Simulation summary

Within DFT-LDA, Cu substituting for Ni (site 1 of 3) in CoNi<sub>7</sub> in #187 (substitution level 1/21) is found to have a density of states within about 0.4 eV of the Fermi energy of 1.531 states/eV per atom, a spin polarisation near the Fermi level of -63.05 %, a net spin magnetization integrated over the cell of 16.77 μ_B and a maximum spin magnetic moment on a single atom of 1.666 μ_B.
P substituting for O in cupric oxide (CuO) in #131 (dopant: P, 12.5%) was studied in r²SCAN, where its density of states within about 0.4 eV of the Fermi energy equals 0.464 states/eV per atom.
Within GGA-PBEsol, Ag substituting for Bi (next to 1 Bi and 3 Pd) in PtPd<sub>3</sub>Bi<sub>8</sub> in #148 (substitution level 1/16) is found to have a density of states within about 0.4 eV of the Fermi energy of 0.467 states/eV per atom.
A neutral In-on-Bi antisite in Ti<sub>5</sub>InBi<sub>2</sub> in #15 (32-atom supercell) was studied in HSE, where its density of states within about 0.4 eV of the Fermi energy equals 0.582 states/eV per atom.
Sn substituting for Al in HfCu<sub>2</sub>Al in #194 (substitution level 1/8) was studied in r²SCAN, where its density of states within about 0.4 eV of the Fermi energy equals 0.322 states/eV per atom.
Within rev-vdW-DF2, a neutral Ga-on-Pd antisite in MgPdGa in P-6m2 (36-atom cell) is found to have a density of states within about 0.4 eV of the Fermi energy of 0.317 states/eV per atom.
Within GGA-PBEsol, Zn substituting for Ge in Yb<sub>2</sub>SnGe<sub>2</sub> in #127 (substitution level 1/12) (remark: doubtful: two programs disagree under PBEsol) is found to have a density of states within about 0.4 eV of the Fermi energy of 4.127 states/eV per atom.
A neutral S-on-Mo antisite (next to 4 S and 2 Se) in Nb<sub>2</sub>Mo<sub>3</sub>S<sub>7</sub>Se<sub>3</sub> in #8 (45-atom supercell) was studied in r²SCAN, where its density of states within about 0.4 eV of the Fermi energy equals 0.347 states/eV per atom.